Formula & Case & Functional & Remark & QTAIM (Bader) charge of the reacting O atom at the transition state [e] & QTAIM (Bader) charge of the reacting H atom at the transition state [e] & QTAIM (Bader) charge of the reacting Ga atom at the transition state [e] & QTAIM (Bader) charge of the reacting C atom at the transition state [e] \\
\hline
amorphous SiO₂ with 4.1 OH/nm² & reaction O-H* + (O)2GaMe* → (O)3Ga* + CH4 (later ligand exchange; following O-H* + GaMe3 → O-GaMe2* + CH4 and then O-H* + O-GaMe2* → (O)2GaMe* + CH4; the grafted Ga is bonded to two O of the surface), 1.45 nm² cell & r2SCAN+rVV10 & one patch of a glass that a learned potential made & -1.47 & 0.42 & 1.90 & -0.50 \\